Calculated properties

| crystal | space group | method | remark | enthalpy of mixing ΔH_mix from the P-62m end members Hf6CuTe2 and Ti6CuTe2 [meV/atom] |
|---|---|---|---|---|
| Hf3Ti3CuTe2 | P-62m, #189 | r²SCAN+SOC | doubtful: it includes the strain energy of another functional's geometry | 52.81 |
| HfTi5CuTe2 | Amm2, #38 | vdW-DF2 | doubtful: it includes the strain energy of another functional's geometry | 16.23 |